Calculated properties

PuBr3-type neodymium(III) bromide, sheet, 1 ML
functional: DFT-LDA
net magnetic moment: 0.8 μB per atom

MoGeO4 (110) surface [I41md, tetragonal], 6.8 Å thick film
functional: r2SCAN meta-GGA
net magnetic moment: 0.0 μB per atom

GdPt2Ge2 [P4/nmm, tetragonal]
functional: DFT (PBEsol)
net magnetic moment: 1.4 μB per atom

Na2CuF4 [P21/c], (010) surface, 4.6 Å film
functional: DFT (PBEsol)
net magnetic moment: 0.1 μB per atom

MgNi5 [Cmmm, orthorhombic]
functional: r2SCAN+rVV10
net magnetic moment: 0.4 μB per atom

PrSn2 (100) surface [Cmmm, orthorhombic], 4.5 Å thick film
functional: DFT (PBEsol)
net magnetic moment: 1.0 μB per atom

MnCoAl [P4/nmm, tetragonal]
functional: N12
net magnetic moment: 0.5 μB per atom

Cr3NAs [I4/mcm], (100) surface, 5.3 Å film
functional: r2SCAN meta-GGA
remark: doubtful: the cells may be in different spin or electronic states, so their differences needn't come from the stated change
net magnetic moment: 0.8 μB per atom

Np2Ni2In [P4/mbm, tetragonal]
functional: DFT (PBEsol)
remark: not the ground state
net magnetic moment: 1.4 μB per atom

Hf4CoAg (110) surface [P4/mmm, tetragonal], 6.7 Å thick film
functional: DFT (PBEsol)
net magnetic moment: 0.0 μB per atom

UPt3 [P63/mmc, hexagonal]
functional: HSE06 hybrid DFT
net magnetic moment: 0.4 μB per atom

Hf2Co4Ga3 [C2/m]
functional: r2SCAN meta-GGA
net magnetic moment: 0.2 μB per atom

V2TiMoO8 [Immm, orthorhombic]
functional: r2SCAN meta-GGA
net magnetic moment: 0.3 μB per atom

CsFeI3 [C2/m, monoclinic]
functional: r2SCAN meta-GGA
net magnetic moment: 0.8 μB per atom

FeZn2 [Cmcm], (010) surface, 13.9 Å film
functional: r2SCAN meta-GGA
net magnetic moment: 0.9 μB per atom

MnSnS4 [P2/m, monoclinic], sheet, 1 ML
functional: rVV10+SOC
net magnetic moment: 0.5 μB per atom

Rh7Co2 [P-31m, trigonal]
functional: DFT (PBEsol)
remark: not the ground state
net magnetic moment: 0.4 μB per atom

MnCo3Ga2 (010) surface [Cmmm, orthorhombic], 5.9 Å thick film
functional: HSE06 hybrid DFT
remark: doubtful: the cells may be in different spin or electronic states, so their differences needn't come from the stated change
net magnetic moment: 1.4 μB per atom

MnSnS3 [P21/m, monoclinic]
functional: HSE06 hybrid DFT
net magnetic moment: 1.0 μB per atom

Cu3GeO4 [Pmn21], (110) surface, 8.3 Å film
functional: DFT-LDA
net magnetic moment: 0.0 μB per atom

Rh2O3(II)-type iron(III) oxide (100) surface, 6.9 Å thick film
functional: DFT-LDA
net magnetic moment: 1.4 μB per atom

NdOI [P4/nmm, tetragonal]
functional: HSE06+D3(BJ)
net magnetic moment: 1.0 μB per atom

Mn8CoNi3Al4 [P-43m]
functional: HSE06 hybrid DFT
remark: doubtful
net magnetic moment: 0.3 μB per atom

CaMn4Ge6 [I-42m, tetragonal]
functional: DFT (PBEsol)
net magnetic moment: 0.5 μB per atom